First-principles data

transition-state theory with Eckart tunneling on CCSD(T)//ωB97X-D3(BJ) run on the gas-phase ligand exchange GeH4 + Al(CH3)3 → GeH3CH3 + AlH(CH3)2 (remark: not checked against measurements; its basis overbinds saddles with such heavy atoms, so the barrier is probably too low) finished: log10 k_HPL at 100 °C (k in cm³/molecule/s) = -30.4, log10 k_HPL at 200 °C (k in cm³/molecule/s) = -26.8, log10 k_HPL at 300 °C (k in cm³/molecule/s) = -24.4, log10 k_HPL at 400 °C (k in cm³/molecule/s) = -22.7
rev-vdW-DF2//r2SCAN+rVV10 run on amorphous SiO2 with 4.1 OH/nm², reaction O-H* + MoCl5 → O-MoCl4* + HCl at a full inhibitor layer of 1,2,4-triazole (bound by triazole + OH* → C2H2N3* + H2O; 3.4 per nm²), slab cell with a surface area of 1.45 nm² (remark: not checked against measurements; one patch of a glass that a learned potential made; the slab has a lower form) finished: ΔE_TS (vs. separated reactants) = 2.12 eV, activation barrier from the adsorbed state = 3.47 eV, shift of the transition-state energy by the inhibitor, inhibited less uninhibited surface, each at its best site = 2.43 eV, reaction energy with the products still adsorbed, referenced to the separated reactants = 0.48 eV, energy of the separated products relative to the separated reactants = 0.90 eV
rev-vdW-DF2//r2SCAN+rVV10 run on wz-CoO(0001) with 5.7 bridging OH nm⁻², as a model of the native oxide on cobalt, inhibitor layer of butanethiol (bound by BuSH + OH* → C4H9S* + H2O), slab cell with a surface area of 1.40 nm² (remark: r2SCAN+rVV10 missed its lab check on layers' densities and losses; this method nearly closes the oxide's gap) finished: differential reaction energy per molecule between coverages of 4.3 and 5 nm⁻² = -1.65 eV, differential reaction energy per molecule between coverages of 5 and 5.7 nm⁻² = -1.03 eV
r2SCAN+rVV10//rev-vdW-DF2 run on scission of surface-bound W(CH3)3(CH) into surface-bound W(CH3)3 and CH on W(110) (remark: this method puts whole depositions too far uphill) finished: energy change of the surface reaction, each species adsorbed on its own = -0.32 eV
harmonic transition-state theory on optB88-vdW//rev-vdW-DF2 run on surface step H2* + F* → HF* + H* over Al/Rh-terminated RhAl(110) (remark: the same calculation in rev-vdW-DF2 missed its lab check on barriers) finished: log10 k_fwd (s⁻¹ per site, unit coverages) at 200 °C = 4.7, log10 k_fwd (s⁻¹ per site, unit coverages) at 300 °C = 6.1, log10 k_fwd (s⁻¹ per site, unit coverages) at 400 °C = 7.1, lg(k_rev/s⁻¹) at 300 °C, site-normalised, unit coverages = 11.8
transition-state theory with Eckart tunneling on ωB97M-V//ωB97X-D3(BJ) run on the gas-phase oxidative addition Pt(CH3)2(CO)2 + SiH4 → PtH(SiH3)(CH3)2(CO)2 (remark: this method missed its lab check on rates; may be far slower at low pressure) finished: log10(k_∞/k_coll) at 100 °C = -16.5, log10(k_∞/k_coll) at 200 °C = -13.9, log10(k_∞/k_coll) at 300 °C = -12.2, log10(k_∞/k_coll) at 400 °C = -11.0
optB86b-vdW on r2SCAN geometries run on TiSi2 (space group Fddd, #70), Si-site Li (remark: not checked against measurements) finished: heat of solution of lithium (references: bulk Li and bulk Si) = 1.49 eV
rev-vdW-DF2 run on bare Au(111) substrate, ordered monolayer of the thiol C4H10S (R-SH → RS* + ½ H2, R = butyl), grafting density 5.49 molecules/nm², 2 per simulation cell (remark: not checked against measurements; without the herringbone reconstruction) finished: WF of the uncoated surface = 5.48 eV
r2SCAN+rVV10 run on free-standing (110) slab of tetragonal (P42/nmc) Hf0.5Zr0.5O2 with 6 cation layers, indices based on a 3.6 × 3.6 × 5.2 Å unit cell, layered Hf/Zr ordering, 2 adsorbed H2O per face, 26 Å² surface cell (remark: not checked against measurements; it may have no barrier to the lower form; only metastable) finished: Δd_1,2/d_bulk (cation layers counted from the surface, average of both surfaces) = 0.0 %, Δd_2,3/d_bulk (cation layers counted from the surface, average of both surfaces) = -0.3 %, Δd_3,4/d_bulk (cation layers counted from the surface, average of both surfaces) = 0.1 %
r2SCAN+rVV10 on rescaled rev-vdW-DF2 geometries run on outward diffusion of H at the stepped Mo(321) surface, the most weakly bound atom of an adsorbed layer of 14.4 H atoms/nm² (8 per cell), with the others left on the surface, from its most stable site up to 2.15 Å deep to that on the surface (remark: not checked against measurements) finished: effective barrier for the overall process, ZPE not included = 0.01 eV
unimolecular rate theory on CCSD(T)//PBE0-D3(BJ) run on gaseous ZrF4, 10 Pa in 100 Pa of N2 (remark: the same calculation in ωB97M-V missed its lab check on main-group rates; faster routes may be missing) finished: log10(k_max / s⁻¹) for total one-step unimolecular decomposition at 100 °C, with k_max an upper bound = -75.0, log10(k_max / s⁻¹) for total one-step unimolecular decomposition at 200 °C, with k_max an upper bound = -54.4, log10(k_max / s⁻¹) for total one-step unimolecular decomposition at 300 °C, with k_max an upper bound = -41.8, log10(k_max / s⁻¹) for total one-step unimolecular decomposition at 400 °C, with k_max an upper bound = -33.2
DFT-PBEsol run on Al/F co-substituted rutile TiO2 (1 Ti-site Al and 1 O-site F per 8 f.u.), lowest-energy configuration found, (001) film under +2% biaxial strain, space group Cm, ideal rutile axes with a ≤ b (remark: not checked against measurements) finished: cell length a = 4.674 Å, unit-cell dimension b = 4.674 Å, lattice parameter c = 2.901 Å, cell volume per formula unit = 31.69 Å³, maximum absolute deviation of the lattice angles α, β, γ from 90° = 1.0 °